Relaxed structures from a DFT study of the Si vacancy at the Si core of the 90° Shockley partial in SiC (F-43m)

They can include metastable forms and reference structures, such as a clean host or a free molecule. Learned potentials proposed many of the starting structures, and made any amorphous part.

The defect in the dipole's cell (C288Si287, charge +1, net moment 1 μB), relaxed in r2SCAN:
575
Lattice="15.0888 -15.1411 0.0158 16.9147 15.1411 -0.0209 0 0 12.3218" pbc="T T T"
C 12.057 -10.41 0.013
Si 13.84 -9.775 0.01
C 8.441 -7.876 0.021
C 13.823 -7.878 0.011
Si 15.61 -7.254 0.008
Si 10.234 -7.228 0.017
C 15.641 -5.362 0.012
C 20.929 -5.39 0.006
C 10.254 -5.292 0.016
Si 22.701 -4.79 0.022
Si 6.609 -4.672 0.008
Si 12.079 -4.693 0.022
Si 17.432 -4.738 0.006
C 22.752 -2.904 0.025
C 27.847 -2.914 0.008
C 6.549 -2.757 0.004
C 12.154 -2.795 0.038
C 17.531 -2.848 0.007
Si 2.875 -2.196 0.007
Si 14.005 -2.19 0.023
C 2.632 -0.309 0.025
C 14.225 -0.305 0.036
Si 0.822 0.323 0
Si 16.057 0.326 0.009
Si 6.106 0.389 0.02
C 16.265 2.212 0.005
C 27.273 2.16 0.006
Si 18.073 2.841 -0.001
Si 29.049 2.832 -0.006
Si 12.823 2.907 -0.001
C 18.151 4.733 0.003
C 23.549 4.683 0.031
C 12.867 4.769 0.003
Si 25.352 5.331 0.007
Si 14.63 5.382 0.003
Si 19.95 5.354 0.007
C 9.344 7.242 -0.007
C 14.637 7.258 0.006
C 19.969 7.257 0.004
Si 11.107 7.856 0.018
Si 16.401 7.89 0.001
Si 21.758 7.892 0.009
C 11.083 9.717 0.047
C 16.365 9.777 -0.003
C 21.74 9.803 -0.001
Si 12.829 10.358 0.006
Si 18.127 10.409 -0.007
C 18.034 12.299 -0.016
Si 14.473 12.91 -0.018
Si 23.544 2.754 0.067
Si 24.522 -2.324 0.171
Si 10.749 0.557 0.155
C 25.057 -0.499 0.607
C 8.907 0.723 0.677
C 26.592 -0.492 1.316
C 8.54 2.124 1.32
C 13.06 -12.932 1.546
Si 14.823 -12.294 1.548
C 14.743 -10.404 1.548
C 20.045 -10.386 1.528
Si 16.512 -9.773 1.544
C 16.493 -7.886 1.546
C 21.784 -7.902 1.534
Si 18.265 -7.256 1.543
Si 23.55 -7.298 1.547
C 18.292 -5.374 1.546
Si 20.068 -4.761 1.546
Si 9.344 -4.651 1.543
C 20.147 -2.875 1.542
C 9.356 -2.627 1.528
Si 5.592 -2.151 1.546
Si 16.687 -2.207 1.545
C 22.167 -0.385 1.491
C 16.914 -0.32 1.532
Si 18.748 0.308 1.502
Si 30.181 0.314 1.51
C 3.282 2.223 1.527
C 13.627 2.229 1.549
C 18.953 2.196 1.531
Si 20.791 2.801 1.536
Si 5.009 2.886 1.505
Si 10.217 2.948 1.508
Si 15.415 2.851 1.545
C 15.491 4.738 1.544
C 20.844 4.707 1.545
C 26.245 4.669 1.541
C 10.219 4.79 1.529
Si 6.712 5.379 1.494
Si 11.992 5.383 1.542
Si 17.273 5.367 1.543
C 17.29 7.259 1.542
Si 13.749 7.876 1.547
Si 19.069 7.888 1.542
C 13.715 9.752 1.549
C 19.04 9.785 1.536
Si 15.463 10.397 1.537
Si 20.815 10.425 1.534
C 15.374 12.283 1.524
Si 17.112 12.931 1.522
C 16.899 14.823 1.516
Si 11.132 -9.802 1.554
C 11.127 -7.878 1.553
Si 7.54 -7.237 1.561
Si 12.929 -7.248 1.553
C 23.543 -5.45 1.559
C 7.54 -5.292 1.554
C 12.958 -5.343 1.558
Si 25.292 -4.838 1.625
Si 14.769 -4.727 1.553
C 3.823 -2.819 1.553
C 14.866 -2.834 1.558
Si 21.922 -2.277 1.555
Si 26.965 -2.328 1.555
Si 11.285 -2.116 1.568
C 5.357 -0.272 1.588
C 11.551 -0.25 1.636
Si 3.495 0.34 1.555
Si 13.403 0.351 1.583
Si 26.271 2.726 1.553
Si 22.652 5.324 1.569
C 11.989 7.244 1.555
C 22.665 7.252 1.552
C 25.263 -2.995 1.716
C 24.384 2.107 1.658
Si 23.917 0.23 1.87
Si 7.638 2.838 2.943
C 29.284 -0.334 3.01
Si 21.334 0.265 3.02
Si 27.405 0.266 2.963
C 5.881 2.283 3.044
C 7.612 4.724 3
C 15.728 -12.926 3.085
Si 17.479 -12.289 3.084
C 12.053 -10.418 3.09
C 17.403 -10.406 3.082
Si 13.837 -9.78 3.088
Si 19.159 -9.77 3.072
C 8.439 -7.883 3.1
C 13.822 -7.883 3.09
C 19.137 -7.898 3.079
Si 15.609 -7.256 3.086
Si 20.901 -7.287 3.073
Si 10.233 -7.234 3.09
C 15.642 -5.365 3.089
C 20.905 -5.428 3.084
C 10.248 -5.292 3.085
Si 22.67 -4.851 3.091
Si 6.623 -4.692 3.101
Si 12.077 -4.695 3.097
Si 17.43 -4.738 3.085
C 22.674 -3.024 3.091
C 17.528 -2.85 3.084
C 27.85 -2.901 3.103
C 12.144 -2.792 3.107
C 6.586 -2.725 3.099
Si 8.429 -2.256 3.099
Si 2.869 -2.201 3.088
Si 14.009 -2.189 3.098
Si 19.321 -2.229 3.079
C 2.646 -0.311 3.081
C 14.243 -0.304 3.108
C 19.536 -0.339 3.058
Si 0.836 0.323 3.068
Si 16.077 0.325 3.083
Si 6.104 0.437 3.149
C 16.274 2.211 3.081
C 21.655 2.153 3.098
C 27.247 2.165 3.065
C 11.02 2.293 3.075
Si 18.081 2.838 3.076
Si 29.037 2.821 3.06
Si 12.799 2.878 3.087
C 12.85 4.749 3.086
C 18.155 4.732 3.08
C 23.545 4.68 3.131
Si 25.351 5.324 3.089
Si 9.35 5.389 3.063
Si 14.622 5.371 3.085
Si 19.952 5.351 3.085
C 9.34 7.242 3.078
C 14.631 7.25 3.086
C 19.971 7.257 3.082
Si 11.108 7.847 3.101
Si 16.397 7.885 3.082
Si 21.762 7.888 3.089
C 11.091 9.698 3.129
C 16.361 9.772 3.078
C 21.745 9.811 3.079
Si 12.827 10.36 3.095
Si 18.124 10.406 3.075
C 18.03 12.296 3.064
Si 14.467 12.918 3.056
Si 10.767 0.452 3.199
Si 23.532 2.754 3.187
Si 24.355 -2.35 3.269
C 23.84 -0.515 3.734
Si 8.374 0.372 4.192
C 22.298 -0.506 4.406
C 26.735 -0.379 4.548
C 8.471 2.265 4.505
C 13.046 -12.935 4.621
Si 14.817 -12.299 4.624
C 14.739 -10.408 4.628
C 20.049 -10.39 4.609
Si 11.15 -9.781 4.632
Si 16.509 -9.776 4.622
C 11.137 -7.868 4.629
C 16.49 -7.889 4.626
C 21.789 -7.91 4.604
Si 18.262 -7.26 4.619
Si 23.551 -7.29 4.632
Si 7.539 -7.247 4.644
Si 12.934 -7.245 4.63
C 18.286 -5.38 4.625
C 23.545 -5.435 4.643
C 7.54 -5.311 4.64
C 12.964 -5.345 4.63
Si 20.061 -4.774 4.621
Si 9.352 -4.685 4.636
Si 14.772 -4.727 4.63
C 20.131 -2.898 4.623
C 3.806 -2.837 4.628
C 14.873 -2.837 4.63
C 9.372 -2.718 4.638
Si 21.903 -2.333 4.613
Si 26.96 -2.271 4.632
Si 5.564 -2.167 4.647
Si 16.69 -2.205 4.625
C 5.25 -0.292 4.638
C 16.916 -0.319 4.62
Si 3.466 0.334 4.622
Si 18.729 0.312 4.603
Si 30.16 0.312 4.569
C 3.283 2.222 4.605
C 13.635 2.226 4.627
C 18.942 2.201 4.619
Si 20.772 2.814 4.623
Si 26.341 2.806 4.638
Si 5.015 2.882 4.596
Si 10.207 2.93 4.609
Si 15.424 2.85 4.623
C 15.493 4.737 4.624
C 20.837 4.716 4.629
C 26.28 4.712 4.624
C 10.218 4.782 4.611
Si 6.719 5.362 4.562
Si 11.99 5.381 4.629
Si 17.275 5.365 4.622
C 11.989 7.242 4.639
C 17.289 7.256 4.622
C 22.66 7.252 4.634
Si 13.75 7.873 4.628
Si 19.067 7.883 4.623
C 13.718 9.746 4.628
C 19.035 9.778 4.616
Si 15.464 10.399 4.617
Si 20.808 10.413 4.621
C 15.373 12.289 4.602
Si 17.113 12.933 4.601
C 16.901 14.825 4.58
Si 25.301 -4.827 4.684
C 25.278 -2.975 4.741
Si 11.294 -2.139 4.663
C 11.568 -0.26 4.72
Si 13.428 0.347 4.659
C 24.558 2.141 4.742
Si 22.645 5.333 4.652
Si 24.988 0.258 4.955
C 7.882 -0.301 5.946
Si 19.16 -9.755 6.146
Si 20.914 -7.269 6.148
Si 8.313 -2.147 6.138
C 19.62 -0.342 6.105
C 29.368 -0.336 6.125
Si 21.506 0.256 6.05
Si 27.571 0.265 6.081
C 5.893 2.241 6.128
C 21.687 2.155 6.14
Si 7.605 2.906 6.068
C 7.594 4.766 6.102
Si 9.349 5.393 6.145
C 18.035 12.301 6.146
Si 14.474 12.911 6.144
C 15.724 -12.926 6.163
Si 17.475 -12.289 6.159
C 12.056 -10.41 6.174
C 17.405 -10.402 6.159
Si 13.84 -9.775 6.171
C 8.441 -7.884 6.183
C 13.822 -7.878 6.172
C 19.143 -7.88 6.154
Si 15.609 -7.253 6.168
Si 10.237 -7.243 6.171
C 15.64 -5.361 6.172
C 20.929 -5.393 6.162
C 10.265 -5.322 6.163
Si 22.701 -4.79 6.181
Si 6.595 -4.705 6.184
Si 12.086 -4.71 6.172
Si 17.43 -4.736 6.166
C 22.751 -2.904 6.185
C 27.848 -2.913 6.169
C 6.525 -2.813 6.175
C 12.179 -2.816 6.173
C 17.529 -2.845 6.166
Si 2.877 -2.198 6.173
Si 14.026 -2.191 6.173
Si 19.331 -2.225 6.155
C 2.654 -0.309 6.171
C 14.284 -0.309 6.175
Si 0.832 0.324 6.154
Si 16.085 0.325 6.159
Si 6.106 0.356 6.151
C 16.276 2.212 6.164
C 27.272 2.16 6.167
C 11.081 2.358 6.156
Si 18.078 2.841 6.159
Si 23.543 2.752 6.228
Si 29.049 2.832 6.154
Si 12.832 2.909 6.168
C 18.153 4.733 6.164
C 23.548 4.68 6.192
C 12.872 4.772 6.168
Si 25.351 5.327 6.169
Si 14.634 5.384 6.166
Si 19.949 5.351 6.168
C 9.342 7.244 6.156
C 14.638 7.26 6.168
C 19.965 7.251 6.165
Si 11.106 7.857 6.181
Si 16.402 7.89 6.163
Si 21.753 7.881 6.172
C 11.083 9.718 6.209
C 16.365 9.778 6.158
C 21.729 9.785 6.161
Si 12.829 10.359 6.167
Si 18.127 10.41 6.156
Si 24.522 -2.324 6.332
Si 10.929 0.516 6.325
C 25.056 -0.499 6.768
Si 8.832 0.51 7.325
C 26.592 -0.49 7.477
C 9.408 -2.739 7.633
C 8.458 2.319 7.602
Si 6.705 5.395 7.647
C 13.062 -12.931 7.706
Si 14.825 -12.294 7.707
C 14.744 -10.403 7.708
C 20.041 -10.374 7.676
Si 11.132 -9.801 7.716
Si 16.514 -9.773 7.703
C 11.127 -7.878 7.716
C 16.494 -7.885 7.706
C 21.782 -7.89 7.686
Si 18.266 -7.256 7.699
Si 23.549 -7.291 7.707
Si 7.542 -7.235 7.726
Si 12.928 -7.248 7.715
C 18.291 -5.373 7.705
C 23.543 -5.445 7.719
C 7.548 -5.301 7.716
C 12.958 -5.343 7.72
Si 20.068 -4.761 7.704
Si 9.362 -4.663 7.688
Si 14.767 -4.725 7.715
C 20.145 -2.875 7.703
C 3.829 -2.815 7.717
C 14.866 -2.831 7.721
Si 21.921 -2.276 7.716
Si 26.966 -2.326 7.716
Si 16.688 -2.204 7.708
Si 5.611 -2.148 7.732
Si 11.332 -2.145 7.707
C 22.164 -0.385 7.652
C 5.366 -0.26 7.747
C 16.921 -0.317 7.698
Si 3.504 0.343 7.71
Si 13.498 0.335 7.734
Si 18.751 0.309 7.666
Si 30.185 0.316 7.669
C 3.274 2.225 7.682
C 13.65 2.224 7.707
C 18.957 2.197 7.693
Si 26.271 2.727 7.715
Si 20.793 2.801 7.698
Si 4.994 2.899 7.659
Si 15.427 2.853 7.706
Si 10.206 2.957 7.683
C 15.497 4.74 7.705
C 20.845 4.707 7.706
C 26.245 4.668 7.704
C 10.224 4.802 7.695
Si 22.653 5.325 7.732
Si 11.994 5.389 7.705
Si 17.277 5.369 7.704
C 11.992 7.249 7.717
C 17.292 7.261 7.704
C 22.666 7.25 7.714
Si 13.751 7.878 7.709
Si 19.071 7.89 7.704
C 13.716 9.754 7.71
C 19.042 9.788 7.699
Si 15.465 10.399 7.699
Si 20.82 10.429 7.7
C 15.376 12.285 7.685
Si 17.115 12.933 7.684
C 16.908 14.825 7.672
Si 25.292 -4.835 7.786
C 11.758 -0.296 7.771
C 24.383 2.107 7.82
C 25.263 -2.993 7.877
Si 23.916 0.231 8.032
C 9.095 -0.277 9.039
Si 27.406 0.267 9.124
Si 7.582 2.96 9.139
C 15.727 -12.925 9.246
Si 17.476 -12.288 9.245
C 17.404 -10.405 9.242
Si 13.838 -9.778 9.25
Si 19.158 -9.764 9.231
C 19.137 -7.893 9.238
Si 15.609 -7.254 9.249
Si 20.901 -7.281 9.234
C 20.905 -5.423 9.244
Si 17.43 -4.738 9.248
C 17.525 -2.849 9.249
Si 2.874 -2.196 9.249
Si 19.32 -2.229 9.242
Si 8.595 -2.098 9.199
C 2.653 -0.305 9.242
C 19.534 -0.339 9.225
C 29.288 -0.332 9.169
Si 0.841 0.325 9.228
Si 21.333 0.265 9.184
C 11.019 2.245 9.216
C 16.282 2.213 9.245
C 27.249 2.167 9.226
C 5.83 2.352 9.212
Si 18.084 2.84 9.239
Si 29.039 2.823 9.222
Si 12.793 2.863 9.238
C 12.85 4.741 9.243
C 18.159 4.735 9.242
C 7.585 4.808 9.183
Si 9.347 5.408 9.226
Si 14.622 5.368 9.244
Si 19.956 5.357 9.246
C 14.632 7.249 9.247
C 9.342 7.258 9.239
C 19.977 7.264 9.243
Si 16.398 7.886 9.243
Si 21.77 7.903 9.249
C 16.363 9.774 9.239
C 21.763 9.829 9.239
Si 18.127 10.409 9.236
C 18.033 12.299 9.226
Si 14.468 12.92 9.217
C 12.053 -10.415 9.253
C 8.441 -7.881 9.264
C 13.822 -7.88 9.254
Si 10.233 -7.224 9.256
C 15.64 -5.362 9.253
C 10.25 -5.292 9.251
Si 22.67 -4.847 9.252
Si 12.073 -4.693 9.264
Si 6.649 -4.638 9.258
C 22.674 -3.021 9.252
C 27.851 -2.899 9.263
C 12.151 -2.792 9.281
C 6.648 -2.67 9.254
Si 14.011 -2.183 9.268
C 14.271 -0.301 9.298
Si 16.088 0.326 9.261
Si 10.856 0.358 9.264
C 21.655 2.154 9.261
Si 23.532 2.756 9.349
C 23.546 4.682 9.293
Si 25.352 5.328 9.251
Si 11.11 7.853 9.262
C 11.093 9.704 9.29
Si 12.829 10.363 9.256
Si 24.355 -2.347 9.429
Si 6.025 0.503 9.353
C 23.84 -0.513 9.895
Si 8.111 0.538 10.366
C 22.299 -0.505 10.568
C 26.736 -0.378 10.708
Si 30.161 0.312 10.73
C 8.445 2.339 10.657
Si 10.198 2.918 10.746
Si 6.707 5.396 10.741
C 16.902 14.827 10.74
C 13.046 -12.935 10.783
Si 14.817 -12.299 10.786
C 14.74 -10.407 10.789
C 20.039 -10.366 10.782
Si 11.15 -9.775 10.796
Si 16.511 -9.775 10.785
C 11.136 -7.859 10.796
C 16.491 -7.889 10.788
C 21.784 -7.886 10.777
Si 18.263 -7.261 10.782
Si 23.551 -7.282 10.795
Si 7.541 -7.229 10.802
Si 12.933 -7.239 10.795
C 18.287 -5.381 10.787
C 23.546 -5.429 10.805
C 7.548 -5.293 10.8
C 12.96 -5.337 10.801
Si 20.062 -4.774 10.784
Si 25.302 -4.824 10.845
Si 14.769 -4.724 10.796
Si 9.352 -4.642 10.8
C 20.132 -2.899 10.785
C 3.817 -2.827 10.785
C 14.866 -2.833 10.804
C 9.388 -2.709 10.814
Si 21.904 -2.332 10.774
Si 26.961 -2.27 10.793
Si 16.686 -2.205 10.793
Si 5.583 -2.136 10.784
Si 11.272 -2.132 10.835
C 5.21 -0.275 10.846
C 16.912 -0.319 10.799
Si 3.448 0.336 10.807
Si 18.727 0.312 10.773
Si 13.392 0.354 10.832
C 3.268 2.227 10.776
C 13.631 2.229 10.786
C 18.942 2.202 10.783
Si 15.419 2.85 10.781
Si 20.772 2.817 10.786
Si 26.342 2.808 10.8
Si 4.988 2.911 10.766
C 15.493 4.737 10.784
C 20.839 4.719 10.791
C 26.281 4.715 10.786
C 10.221 4.778 10.761
Si 22.646 5.339 10.813
Si 11.988 5.379 10.783
Si 17.275 5.366 10.782
C 11.99 7.242 10.798
C 17.291 7.257 10.783
C 22.664 7.261 10.795
Si 13.75 7.872 10.788
Si 19.071 7.888 10.783
C 13.719 9.746 10.789
C 19.041 9.783 10.776
Si 15.464 10.4 10.777
Si 20.818 10.425 10.775
C 15.373 12.29 10.763
Si 17.114 12.934 10.761
C 25.278 -2.972 10.901
C 11.503 -0.243 10.899
C 24.559 2.143 10.904
Si 24.989 0.259 11.115
C 7.954 -0.131 12.199
Si 21.507 0.256 12.212
Si 27.571 0.265 12.242
Si 7.61 2.923 12.216
C 15.721 -12.926 12.329
Si 17.471 -12.287 12.328
C 17.403 -10.401 12.326
Si 19.157 -9.752 12.319
C 19.143 -7.878 12.324
Si 20.912 -7.265 12.32
Si 19.332 -2.226 12.318
Si 8.334 -2.046 12.291
C 19.623 -0.343 12.269
C 29.368 -0.336 12.286
C 21.687 2.155 12.301
C 5.891 2.265 12.29
C 11.077 2.358 12.308
C 7.593 4.776 12.276
Si 9.351 5.39 12.299
